Computed values

At the harmonic transition-state theory on rev-vdW-DF2 level, the splitting of adsorbed RhF into rhodium and fluorine adatoms on the (111) face of rhodium already covered with 23.8 boron atoms per square nanometer (supercell area of 1.01 nm²) (remark: this method missed its lab check on clean surfaces' barriers; the surface itself rearranges; the layer rearranges into a lower form than its reference; an adsorbed state may be short-lived; the layer has a lower arrangement that the search missed; the saddle has no imaginary mode on a rigid slab; counts from the reactant's rearranged layer) shows a log10 of the backward rate constant in s⁻¹ (300 °C, per site at unit coverages) of -1.4. According to harmonic transition-state theory on RPBE//rev-vdW-DF2, W–ligand bond scission on W(110) (W((CH3)3CN)2* → W((CH3)3CN)* + (CH3)3CN*) (remark: a bond is so stretched that an adsorbate may be little more than its pieces; a ligand is bound by another atom than usual; no saddle, and the path may rise further) has a log10 of the backward rate constant in s⁻¹ (300 °C, per site at unit coverages) of 1.5. At the harmonic transition-state theory on optB88-vdW//rev-vdW-DF2 level, scission of chemisorbed SiH3SiH2 into adsorbed SiH3 and adsorbed SiH2 on CsCl-type RuSi(110) with Ru/Si termination (remark: the same calculation in rev-vdW-DF2 missed its lab check on barriers) shows a log10 of the backward rate constant in s⁻¹ (300 °C, per site at unit coverages) of 7.8. According to harmonic transition-state theory on r2SCAN+rVV10//rev-vdW-DF2, the reaction MoCp(CO)* → Mo(Cp)* + CO* on Mo(110) (remark: the same calculation in rev-vdW-DF2 missed its lab check on barriers) has a log10 of the backward rate constant in s⁻¹ (300 °C, per site at unit coverages) of 7.9. At the harmonic transition-state theory on RPBE//rev-vdW-DF2 level, the bond scission of adsorbed SiCl3N(CH3)2 that gives N(CH3)2* and SiCl3* on the Si-terminated (111) surface of CoSi2 (remark: only an estimate, as no saddle converged) shows a log10 of the backward rate constant in s⁻¹ (300 °C, per site at unit coverages) of -5.2 and a log10 of the reaction probability per collision from the gas (300 °C) of -24.5. According to harmonic transition-state theory on RPBE//rev-vdW-DF2, the reaction Ti(CH3)Cl3* + Si* → Ti(CH3)Cl2* + SiCl* on Si-terminated C54-TiSi2(111) (remark: a pose that displaces a surface atom is lower; the barrier may be too low, as DFT didn't follow the whole path) has a log10 of the backward rate constant in s⁻¹ (300 °C, per site at unit coverages) of 10.4. According to harmonic transition-state theory on r2SCAN+rVV10//rev-vdW-DF2, SiHBr3* dissociation to SiBr3* + H* over the hexagonal MoSi2(10-11) surface with Si termination (remark: the same calculation in rev-vdW-DF2 missed its lab check on barriers; the surface itself rearranges; DFT didn't follow the whole path) has a log10 of the backward rate constant in s⁻¹ (300 °C, per site at unit coverages) of 2.1. At the harmonic transition-state theory on rev-vdW-DF2 level, acetylacetonate ligand transfer to the Al/Ir-terminated IrAl(110) surface (AlH(acac)* → AlH* + acac*) (acac: acetylacetonate) (remark: this method missed its lab check on barriers; the saddle has no imaginary mode on a rigid slab; the surface itself rearranges; the barrier may be far too high, as the path may not begin at the reactant's lowest pose) shows a log10 of the backward rate constant in s⁻¹ (300 °C, per site at unit coverages) of 7.7. At the harmonic transition-state theory on rev-vdW-DF2 level, the reaction Cu(dmap)* + H* → Cu* + Hdmap* on Al-terminated θ-CuAl2(001) (Hdmap: 1-dimethylamino-2-propanol, dmap: 1-dimethylamino-2-propoxide) (remark: this method missed its lab check on barriers; the surface itself rearranges; the saddle is only one stage's, and another may be higher; DFT didn't follow the whole path) shows a log10 of the backward rate constant in s⁻¹ (300 °C, per site at unit coverages) of 9.6. At the harmonic transition-state theory on optB88-vdW//rev-vdW-DF2 level, the dissociation of adsorbed AlHI into adsorbed AlH and I on Cu(111) (remark: the same calculation in rev-vdW-DF2 missed its lab check on barriers) shows a log10 of the backward rate constant in s⁻¹ (300 °C, per site at unit coverages) of 11.9. At the harmonic transition-state theory on rev-vdW-DF2 level, the reaction Ti(C2H4)Br3* → TiBr3* + C2H4* on Al-terminated Al3Ti(110) (remark: this method missed its lab check on barriers; the program warned about an electronic state) shows a log10 of the backward rate constant in s⁻¹ (300 °C, per site at unit coverages) of 11.6. According to harmonic transition-state theory on r2SCAN+rVV10//rev-vdW-DF2, the reaction AlH3Br* → AlH3* + Br* on Al-terminated γ-TiAl(110) (remark: the same calculation in rev-vdW-DF2 missed its lab check on barriers; the slab's lower magnetic state isn't used) has a log10 of the backward rate constant in s⁻¹ (300 °C, per site at unit coverages) of 11.6. According to harmonic transition-state theory on r2SCAN+rVV10//rev-vdW-DF2, the reaction MoO(NH3)Cl4* → MoO(HCl)(NH2)Cl3* on Mo/N-terminated β-Mo2N(001) (remark: the same calculation in rev-vdW-DF2 missed its lab check on barriers; may include the slab's own magnetism; a lower minimum than the products' lies just after the saddle) has a log10 of the backward rate constant in s⁻¹ (300 °C) of 10.8. According to harmonic transition-state theory on RPBE//rev-vdW-DF2, the reaction Ti(CH3CH(CH3)O)4(NH3)* → Ti(CH3CH(CH3)O)3(NH3)* + CH3CH(CH3)O* on N/Ti-terminated TiN(100) (remark: a lower minimum than the products' lies just after the saddle) has a log10 of the backward rate constant in s⁻¹ (300 °C, per site at unit coverages) of 3.7. According to harmonic transition-state theory on optB88-vdW//rev-vdW-DF2, AlH2(CH3)(ads) → AlH(CH3)(ads) + H(ads) on NiAl(110) with mixed Al/Ni termination (remark: the same calculation in rev-vdW-DF2 missed its lab check on barriers) has a log10 of the backward rate constant in s⁻¹ (300 °C, per site at unit coverages) of 11.1 and a log10 of the reaction probability per collision from the gas (300 °C) of 0.0. At the harmonic transition-state theory on RPBE//rev-vdW-DF2 level, the reaction SiBr2Cl2* → SiBr2Cl* + Cl* on Si-terminated tetragonal WSi2(112) (remark: a lower path, on which other bonds change too, may exist) shows a log10 of the backward rate constant in s⁻¹ (300 °C, per site at unit coverages) of -6.7 and a log10 of the reaction probability per collision from the gas (300 °C) of -13.1. At the harmonic transition-state theory on optB88-vdW//rev-vdW-DF2 level, the elementary step SiN(CH3)2* → N(CH3)2* + Si* on the Ni-terminated (100) surface of δ-Ni2Si (axes b < a < c) (remark: the same calculation in rev-vdW-DF2 missed its lab check on barriers; the surface itself rearranges) shows a log10 of the backward rate constant in s⁻¹ (300 °C, per site at unit coverages) of 6.9. According to harmonic transition-state theory on r2SCAN+rVV10//rev-vdW-DF2, the elementary step cyclo[CH(SiI2)CHCHCHCH]_ads → Cp_ads + SiI2_ads at the cobalt/silicon-terminated CoSi(100) surface (remark: the same calculation in rev-vdW-DF2 missed its lab check on barriers; the barrier may be far too high, as the path may not begin at the reactant's lowest pose; the slab's lower magnetic state isn't used) has a log10 of the backward rate constant in s⁻¹ (300 °C, per site at unit coverages) of 3.0. According to harmonic transition-state theory on r2SCAN+rVV10//rev-vdW-DF2, the surface reaction SiICH2CHCH2_ads → CH2CHCH2_ads + SiI_ads at the Ni/Si-terminated (111) surface of NiSi (remark: the same calculation in rev-vdW-DF2 missed its lab check on barriers) has a log10 of the backward rate constant in s⁻¹ (300 °C, per site at unit coverages) of -3.2. According to harmonic transition-state theory on rev-vdW-DF2, the formation of Ta(CH3)2(NH2)Cl2* and CH4* from Ta(CH3)3(NH2)Cl2* and H* on the nitrogen-terminated (10-11) facet of ε-TaN (remark: this method missed its lab check on barriers; the barrier may be far too high, as the path may not begin at the reactant's lowest pose; the path may not begin at the reactant's pose) has a log10 of the backward rate constant in s⁻¹ (300 °C, per site at unit coverages) of -15.1. At the harmonic transition-state theory on rev-vdW-DF2 level, the reaction I2* → 2 I* on Si-terminated NiSi2(111) (remark: this method missed its lab check on barriers; no saddle was found on the path) shows a log10 of the backward rate constant in s⁻¹ (300 °C, per site at unit coverages) of -2.8 and a log10 of the reaction probability per collision from the gas (300 °C) of 0.0. According to harmonic transition-state theory on r2SCAN+rVV10//rev-vdW-DF2, CHOH(ads) → COH(ads) + H(ads) on Si-terminated NbSi2(10-12) (remark: the same calculation in rev-vdW-DF2 missed its lab check on barriers) has a log10 of the backward rate constant in s⁻¹ (300 °C, per site at unit coverages) of 6.2. At the harmonic transition-state theory on RPBE//rev-vdW-DF2 level, the dissociation step *Ru(CO)5 → *Ru(CO)4 + *CO on the (0001) facet of Ru (remark: it probably has a faster way to split; a reactant or product has no intact minimum) shows a log10 of the backward rate constant in s⁻¹ (300 °C, per site at unit coverages) of 9.1. According to harmonic transition-state theory on RPBE//rev-vdW-DF2, the reaction SiBr2Cl2* → SiBr2Cl* + Cl* on Si-terminated Mo5Si3(110) has a log10 of the backward rate constant in s⁻¹ (300 °C, per site at unit coverages) of -2.2 and a log10 of the reaction probability per collision from the gas (300 °C) of -13.8.